Computed values

Crystal; Symmetry; System; Method; Remark; Result
an isolated pair of neutral Re and Ir atoms; -; lowest electronic state found, head-on collision, by centre-of-mass energy; scalar-relativistic r2SCAN; "not checked against measurements; lacks spin-orbit coupling, which matters here"; "distance of closest approach at 1 eV 1.755 Å; distance of closest approach at 3 eV 1.704 Å; distance of closest approach at 10 eV 1.590 Å; distance of closest approach at 30 eV 1.430 Å; distance of closest approach at 100 eV 1.211 Å"
H* on Si-terminated TaSi2(10-12) pre-covered with 15.7 H nm⁻²; -; surface cell area 1.53 nm²; rev-vdW-DF2; "the surface itself rearranges; the layer has a lower arrangement that the search missed; the search may have missed a lower arrangement of the layer"; "shortest adsorbate-to-substrate H–Si bond distance 1.64 Å; shortest adsorbate-to-substrate H–Ta bond distance 1.88 Å"
interstitial O near the Al2SiO5/GaN(0001) interface; -; d = 4.6 Å into a-Al2SiO5 from interface 2 (GaN N face (000-1) / Al2SiO5), 2×Al + 1×O in the 0 state, 2×Al in the -2 state; HISS; "one site in one model; shallow levels aren't counted; includes a wider rearrangement of the stack; the defect moves or rebonds away from this site; its depth differs with its charge"; "equilibrium charge state with E_F = E_VBM of GaN 0.00 e; stable charge state at the CBM of GaN -2 e"
HfO4Zr; Pc; nearest-neighbor Ta_Hf–Sr_Hf pair, polar orthorhombic phase, Hf and Zr in alternate (001) planes, charge 0, spin 1/2, about C1 symmetry, nucleus: Hf with 7 O at 2.03 to 2.26 Å, 2.08 Å from the atom with the most spin; r2SCAN on HSE06 geometries; "this charge is never the stable one; the isotropic part lacks core polarization"; "isotropic hyperfine coupling constant of ¹⁷⁷Hf -22.9 MHz; dipolar ¹⁷⁷Hf hyperfine coupling constant T (A∥ = a_iso + 2T) -0.80 MHz"
freestanding (001)-oriented ZrO2 thin film 8 cation layers thick, cut from the ferroelectric orthorhombic Pca2_1 phase; -; P ∥ c, 1×2 cell, 1 O²⁻ moved (P− face → P+ face) per 53 Å²; PBEsol on r2SCAN+rVV10 geometries; "not checked against measurements; rough, as the bare film leaves this phase"; reaction energy ΔE_r for placing charges on the bare slab's two surfaces (per pair, exothermic if negative) 2.881 eV
SiC; F-43m; W on Si's site at the C core of the 90° Shockley partial, Burgers vector 1/6⟨112⟩, line along ⟨110⟩, glide plane (111), core structure: glide set, with the double-period reconstruction, one defect per 12.3 Å of line; DFT-r2SCAN; this method missed its lab check in Si; "binding energy to the dislocation (positive = attractive) at a Fermi level 0.52 eV above the VBM 1.15 eV; binding energy to the dislocation (positive = attractive) at a Fermi level 1.72 eV above the VBM 2.31 eV"
sinoite (N2OSi2); -; nearest-neighbor P_Si–B_Si pair, charge +1, spin 1/2, about C1 symmetry, nucleus: P with 1 O at 1.56 Å and 3 N at 1.63 to 1.66 Å, part of the defect, 4.17 Å from the atom with the most spin; PBEsol on HSE06 geometries; "not fully relaxed; the isotropic part lacks core polarization; in a test radical the isotropic part was over 25% off the all-electron value"; "A_iso(³¹P) 2.99 MHz; axial hyperfine parameter b of phosphorus-31 (with A∥ = a + 2b) 0.63 MHz"
third transition state in the aqueous oxidation of the Si-Si bond of SiHF-Si on an edge of a ten-atom cage cut from silicon and capped with H, as on a (100) face (a cluster model of silicon) by H2O2 with F⁻; -; "3 further explicit waters, etchant at 1 mol/L, its parts already together, multistep oxidation; at this point: 2 Si-O bonds form, Si-Si breaks and O-O breaks"; ωB97M-V/SMD//B3LYP-D4; -; "Wiberg bond index of the Si–Si bond to the leaving group 0.65; IAO atomic charge at the Si centre 0.94 e; IAO charge q(Si) of the leaving atom 0.04 e; Wiberg bond index of the forming Si–O bond 0.06"